MgCdSe2 in Pna21, temperature: 300, bands: hse06, carriers: holes, doping: 19 by r2SCAN's bands fitted to HSE06's (with spin-orbit coupling) → energy gap Eg of the band structure used, at the HSE06+SOC level 2.52 eV
zirconium tin oxide ZrSnO4 in #65 by r2SCAN's bands fitted to HSE06's (with spin-orbit coupling) → energy gap Eg of the band structure used, at the HSE06+SOC level 3.89 eV
copper gallium tin selenide CuGaSnSe4 in #82 by r2SCAN's bands fitted to HSE06's (with spin-orbit coupling) → energy gap Eg of the band structure used, at the HSE06+SOC level 1.48 eV
barium indium antimonide BaIn2Sb4 in #62 by r2SCAN's bands fitted to HSE06's (with spin-orbit coupling) → energy gap Eg of the band structure used, at the HSE06+SOC level 0.49 eV
GeSeS in #24, temperature: 900, bands: hse06, carriers: holes, doping: 19 by r2SCAN's bands fitted to HSE06's (with spin-orbit coupling) → energy gap Eg of the band structure used, at the HSE06+SOC level 2.67 eV
KNbSe2 in P63/mmc by r2SCAN's bands fitted to HSE06's (with spin-orbit coupling) → energy gap Eg of the band structure used, at the HSE06+SOC level 1.22 eV
calcium tin chloride CaSnCl4 in #12 by r2SCAN's bands fitted to HSE06's (with spin-orbit coupling) → energy gap Eg of the band structure used, at the HSE06+SOC level 3.84 eV
LaGeSe3 in P21/c by r2SCAN's bands fitted to HSE06's (with spin-orbit coupling) → energy gap Eg of the band structure used, at the HSE06+SOC level 2.25 eV
BiSb3Te6 in #160 by r2SCAN's bands fitted to HSE06's (with spin-orbit coupling) → energy gap Eg of the band structure used, at the HSE06+SOC level 0.07 eV
sodium indium chloride NaInCl3 in #4, temperature: 900, bands: hse06, carriers: electrons, doping: 19 by r2SCAN's bands fitted to HSE06's (with spin-orbit coupling) → energy gap Eg of the band structure used, at the HSE06+SOC level 3.33 eV
CdCN2 in R-3m by r2SCAN's bands fitted to HSE06's (with spin-orbit coupling) → energy gap Eg of the band structure used, at the HSE06+SOC level 3.63 eV
Na2ZnSiTe4 in #121 by r2SCAN's bands fitted to HSE06's (with spin-orbit coupling) → energy gap Eg of the band structure used, at the HSE06+SOC level 1.04 eV
Ac3InS6 in Cmc21 by r2SCAN's bands fitted to HSE06's (with spin-orbit coupling) → energy gap Eg of the band structure used, at the HSE06+SOC level 3.35 eV
CuZn2AlTe4 in I-42m by r2SCAN's bands fitted to HSE06's (with spin-orbit coupling) → energy gap Eg of the band structure used, at the HSE06+SOC level 1.97 eV
Ba2ZnSe3 in Pnma by r2SCAN's bands fitted to HSE06's (with spin-orbit coupling) → energy gap Eg of the band structure used, at the HSE06+SOC level 2.48 eV
RuAsTe in #14 by r2SCAN's bands fitted to HSE06's (with spin-orbit coupling) → energy gap Eg of the band structure used, at the HSE06+SOC level 1.62 eV
silver cadmium gallium telluride AgCdGaTe3 in #9, temperature: 300, bands: hse06, carriers: electrons, doping: 19 by r2SCAN's bands fitted to HSE06's (with spin-orbit coupling) → energy gap Eg of the band structure used, at the HSE06+SOC level 0.92 eV
AgZnGaS3 in Cm by r2SCAN's bands fitted to HSE06's (with spin-orbit coupling) → energy gap Eg of the band structure used, at the HSE06+SOC level 1.93 eV
Sr3Ir(CN)3 in #176 by r2SCAN's bands fitted to HSE06's (with spin-orbit coupling) → energy gap Eg of the band structure used, at the HSE06+SOC level 1.58 eV
AsSe2 in #4 by r2SCAN's bands fitted to HSE06's (with spin-orbit coupling) → energy gap Eg of the band structure used, at the HSE06+SOC level 1.34 eV
cesium yttrium zinc telluride CsYZnTe3 in #63 by r2SCAN's bands fitted to HSE06's (with spin-orbit coupling) → energy gap Eg of the band structure used, at the HSE06+SOC level 1.87 eV
ordered Mg0.8Cd0.2Se in #156 by r2SCAN's bands fitted to HSE06's (with spin-orbit coupling) → energy gap Eg of the band structure used, at the HSE06+SOC level 2.46 eV
PSe2 in #4 by r2SCAN's bands fitted to HSE06's (with spin-orbit coupling) → energy gap Eg of the band structure used, at the HSE06+SOC level 1.64 eV
potassium platinum selenide K2PtSe2 in #71 by r2SCAN's bands fitted to HSE06's (with spin-orbit coupling) → energy gap Eg of the band structure used, at the HSE06+SOC level 2.00 eV